Computed values

## LuScTi<sub>2</sub>O<sub>7</sub> (space group C2, No. 5)
DFT (r2SCAN) results
ε<sub>s</sub>: 14.5

## MnScAlS<sub>2</sub>Se<sub>2</sub> (space group P1, No. 1)
DFT (PBEsol) results
shear sound speed (polycrystalline): 1.704 km/s
Debye temperature from elastic constants: 196.4 K

## MgPt2Al (space group I4/mmm)
DFT (PBEsol) results
volume: 14.6 A^3/atom

## YCo<sub>2</sub>Ag (space group P4/mmm, No. 123)
DFT (PBEsol) results
total magnetic moment per atom: 0.41 μB/atom